First-principles data

Crystal, Symmetry, Method, Result
MnOF, P21/c, r²SCAN+U, theoretical density 4.31 g/cm^3; signed distance to the hull of all other phases (positive above) 58 meV atom⁻¹
Rb2NiF6, Fm-3m, r2SCAN meta-GGA, formation energy -2.5 eV per atom